HSE06 with spin–orbit coupling run on Si0.5Ge0.5/Si0.28125Ge0.71875 on Si0.5Ge0.5(001) finished: conduction band offset of the second layer with respect to the first layer = 0.133 eV, valence band offset of the first layer with respect to the second layer = -0.231 eV, computed bandgap of the first layer = 0.968 eV, computed bandgap of the second layer = 0.870 eV
a dielectric-dependent hybrid with spin–orbit coupling run on interface of SrHfO3 with BaHfxTi1−xO3 (x = 0.5), (001) orientation, at the in-plane lattice constant of SrHfO3 (remark: this method failed a lab check: barrier for electrons) finished: conduction band offset of the second layer with respect to the first layer = -1.762 eV
HSE06 with spin–orbit coupling run on interface of AlxGa1−xN (x = 0.5) with AlxGa1−xN (x = 0.3125), (0001) orientation, at the in-plane lattice constant of Al0.5Ga0.5N finished: conduction band offset of the second layer with respect to the first layer = -0.227 eV, computed bandgap of the first layer = 4.297 eV, computed bandgap of the second layer = 3.907 eV
HSE06 with spin–orbit coupling run on interface of Si1−xGex (x = 0.4375) with Si1−xGex (x = 0.03125), (001) orientation, at the in-plane lattice constant of Si0.75Ge0.25 finished: conduction band offset of the second layer with respect to the first layer = -0.286 eV, valence band offset of the first layer with respect to the second layer = 0.321 eV, computed bandgap of the first layer = 0.936 eV, computed bandgap of the second layer = 0.970 eV
HSE06 with spin–orbit coupling run on interface of InP with In0.375Al0.4375Ga0.1875As, (001) orientation, at the in-plane lattice constant of InP finished: conduction band offset of the second layer with respect to the first layer = 0.158 eV, valence band offset of the first layer with respect to the second layer = -0.266 eV, computed bandgap of the first layer = 1.384 eV, computed bandgap of the second layer = 1.276 eV
HSE06 with spin–orbit coupling run on Al0.625Ga0.375As0.0625Sb0.9375/InAs on InAs(001) finished: conduction band offset of the second layer with respect to the first layer = -1.353 eV, valence band offset of the first layer with respect to the second layer = 0.331 eV, computed bandgap of the first layer = 1.321 eV, computed bandgap of the second layer = 0.300 eV
HSE06 with spin–orbit coupling run on interface of In0.25Al0.75As0.375P0.625 with Ge, (110) orientation, at the in-plane lattice constant of GaAs (remark: this method failed a lab check: barrier for electrons) finished: conduction band offset of the second layer with respect to the first layer = -0.012 eV
a dielectric-dependent hybrid with spin–orbit coupling run on interface of β-(AlxIn1−x)2O3 (x = 0.75) with β-Al0.5In0.25Ga1.25O3, (−201) orientation, at the in-plane lattice constant of β-Al1.5In0.5O3 finished: conduction band offset of the second layer with respect to the first layer = -0.736 eV, computed bandgap of the first layer = 6.111 eV, computed bandgap of the second layer = 5.167 eV
HSE06 with spin–orbit coupling run on interface of In0.6875Ga0.3125As0.625Sb0.375 with MgS1−xTex (x = 0.4375), (110) orientation, at the in-plane lattice constant of InAs (remark: this method failed a lab check: barrier for electrons) finished: conduction band offset of the second layer with respect to the first layer = 1.169 eV
HSE06 with spin–orbit coupling run on Ge/Al0.5Ga0.5As on Ge(110) (remark: this method failed a lab check: barrier for electrons) finished: conduction band offset of the second layer with respect to the first layer = 0.311 eV
HSE06 with spin–orbit coupling run on interface of Si1−xGex (x = 0.125) with Ge, (001) orientation, at the in-plane lattice constant of Ge finished: conduction band offset of the second layer with respect to the first layer = 0.673 eV, valence band offset of the first layer with respect to the second layer = -0.451 eV, computed bandgap of the first layer = 0.494 eV, computed bandgap of the second layer = 0.716 eV
a dielectric-dependent hybrid with spin–orbit coupling run on LaAl0.75Lu0.25O3/Sr0.5Pb0.5Ti0.5Ge0.5O3 on SrTiO3(001) (remark: this method failed a lab check: barrier for electrons) finished: conduction band offset of the second layer with respect to the first layer = -1.908 eV
HSE06 with spin–orbit coupling run on interface of Zn0.5625Cd0.4375S0.3125Se0.6875 with ZnSe, (001) orientation, at the in-plane lattice constant of GaAs finished: conduction band offset of the second layer with respect to the first layer = 0.428 eV, valence band offset of the first layer with respect to the second layer = -0.078 eV, computed bandgap of the first layer = 1.968 eV, computed bandgap of the second layer = 2.318 eV
a dielectric-dependent hybrid with spin–orbit coupling run on interface of LaScO3 with KNbO3, (001) orientation, at the in-plane lattice constant of LaScO3 (remark: this method failed a lab check: barrier for electrons) finished: conduction band offset of the second layer with respect to the first layer = -3.105 eV
HSE06 with spin–orbit coupling run on ZnS0.25Se0.5625Te0.1875/Al0.3125Ga0.6875As on Ge(110) (remark: this method failed a lab check: barrier for electrons) finished: conduction band offset of the second layer with respect to the first layer = 0.230 eV
HSE06 with spin–orbit coupling run on interface of AlxGa1−xN (x = 0.0625) with InxGa1−xN (x = 0.1875), (0001) orientation, at the in-plane lattice constant of GaN finished: conduction band offset of the second layer with respect to the first layer = -0.595 eV, computed bandgap of the first layer = 3.346 eV, computed bandgap of the second layer = 2.385 eV
HSE06 with spin–orbit coupling run on GaAs/In0.25Al0.75As0.3125P0.6875 on GaAs(110) finished: conduction band offset of the second layer with respect to the first layer = 0.072 eV, valence band offset of the first layer with respect to the second layer = 0.694 eV, computed bandgap of the first layer = 1.304 eV, computed bandgap of the second layer = 2.070 eV
HSE06 with spin–orbit coupling run on interface of AlAs1−xPx (x = 0.9375) with GaP, (110) orientation, at the in-plane lattice constant of Al0.8125Ga0.1875P finished: conduction band offset of the second layer with respect to the first layer = 0.578 eV, valence band offset of the first layer with respect to the second layer = -0.545 eV, computed bandgap of the first layer = 2.173 eV, computed bandgap of the second layer = 2.205 eV
HSE06 with spin–orbit coupling run on interface of Al0.8125Ga0.1875As0.9375P0.0625 with GaAs, (001) orientation, at the in-plane lattice constant of GaAs finished: conduction band offset of the second layer with respect to the first layer = -0.174 eV, valence band offset of the first layer with respect to the second layer = -0.506 eV, computed bandgap of the first layer = 1.984 eV, computed bandgap of the second layer = 1.304 eV
HSE06 with spin–orbit coupling run on InAs0.75Sb0.25/CdSe on CdSe(110) (remark: this method failed a lab check: barrier for electrons) finished: conduction band offset of the second layer with respect to the first layer = 0.176 eV
a dielectric-dependent hybrid with spin–orbit coupling run on interface of β-(AlxGa1−x)2O3 (x = 0.25) with β-Al1.25In0.5Ga0.25O3, (010) orientation, at the in-plane lattice constant of β-Al0.5Ga1.5O3 finished: conduction band offset of the second layer with respect to the first layer = -0.141 eV, computed bandgap of the first layer = 5.583 eV, computed bandgap of the second layer = 5.639 eV
HSE06 with spin–orbit coupling run on interface of AlAs1−xSbx (x = 0.3125) with ZnxMg1−xSe (x = 0.4375), (110) orientation, at the in-plane lattice constant of InP (remark: this method failed a lab check: barrier for electrons) finished: conduction band offset of the second layer with respect to the first layer = -0.312 eV
a dielectric-dependent hybrid with spin–orbit coupling run on interface of BaTiO3 with SrTiO3, (001) orientation, at the in-plane lattice constant of SrTiO3 (remark: this method failed a lab check: barrier for electrons) finished: conduction band offset of the second layer with respect to the first layer = 0.174 eV
HSE06 with spin–orbit coupling run on interface of In0.8125Al0.1875As0.4375Sb0.5625 with In0.4375Al0.375Ga0.1875Sb, (001) orientation, at the in-plane lattice constant of In0.625Al0.375Sb finished: conduction band offset of the second layer with respect to the first layer = 0.547 eV, valence band offset of the first layer with respect to the second layer = -0.088 eV, computed bandgap of the first layer = 0.188 eV, computed bandgap of the second layer = 0.648 eV
a dielectric-dependent hybrid with spin–orbit coupling run on interface of CaSnxTi1−xO3 (x = 0.75) with K0.5Ag0.5Ta0.75Sb0.25O3, (001) orientation, at the in-plane lattice constant of K0.5Ag0.5Ta0.75Sb0.25O3 (remark: this method failed a lab check: barrier for electrons) finished: conduction band offset of the second layer with respect to the first layer = -0.941 eV
HSE06 with spin–orbit coupling run on interface of Si1−xGex (x = 0.90625) with Si, (110) orientation, at the in-plane lattice constant of Si0.46875Ge0.53125 finished: conduction band offset of the second layer with respect to the first layer = -0.440 eV, valence band offset of the first layer with respect to the second layer = 0.706 eV, computed bandgap of the first layer = 0.699 eV, computed bandgap of the second layer = 0.965 eV
HSE06 with spin–orbit coupling run on interface of Zn0.5Cd0.5S0.6875Se0.3125 with Zn0.125Cd0.0625Mg0.8125S, (001) orientation, at the in-plane lattice constant of GaAs finished: conduction band offset of the second layer with respect to the first layer = 0.844 eV, valence band offset of the first layer with respect to the second layer = 0.994 eV, computed bandgap of the first layer = 2.234 eV, computed bandgap of the second layer = 4.072 eV
HSE06 with spin–orbit coupling run on In0.6875Ga0.3125As/Al0.125Ga0.875As0.4375Sb0.5625 on InP(001) finished: conduction band offset of the second layer with respect to the first layer = 0.717 eV, valence band offset of the first layer with respect to the second layer = -0.334 eV, computed bandgap of the first layer = 0.477 eV, computed bandgap of the second layer = 0.861 eV
HSE06 with spin–orbit coupling run on interface of GaAs0.0625P0.875Sb0.0625 with AlAs1−xPx (x = 0.8125), (001) orientation, at the in-plane lattice constant of GaP finished: conduction band offset of the second layer with respect to the first layer = -0.561 eV, valence band offset of the first layer with respect to the second layer = 0.743 eV, computed bandgap of the first layer = 1.847 eV, computed bandgap of the second layer = 2.029 eV
HSE06 with spin–orbit coupling run on interface of AlN with GaN, (0001) orientation, at the in-plane lattice constant of Al0.625Ga0.375N finished: conduction band offset of the second layer with respect to the first layer = -1.393 eV, computed bandgap of the first layer = 5.426 eV, computed bandgap of the second layer = 3.293 eV [measured: the interface of GaN with AlN: conduction band offset = 2.05 eV (in size, (0001) face)]
HSE06 with spin–orbit coupling run on InAs0.5Sb0.5/InAs0.375Sb0.625 on InP0.375Sb0.625(001) (remark: a layer has next to no gap) finished: conduction band offset of the second layer with respect to the first layer = 0.026 eV, valence band offset of the first layer with respect to the second layer = -0.117 eV, computed bandgap of the first layer = 0.069 eV, computed bandgap of the second layer = -0.023 eV
HSE06 with spin–orbit coupling run on interface of Al0.9375Ga0.0625P0.75Sb0.25 with GaAs1−xSbx (x = 0.125), (110) orientation, at the in-plane lattice constant of GaAs finished: conduction band offset of the second layer with respect to the first layer = 0.103 eV, valence band offset of the first layer with respect to the second layer = -0.567 eV, computed bandgap of the first layer = 1.537 eV, computed bandgap of the second layer = 1.073 eV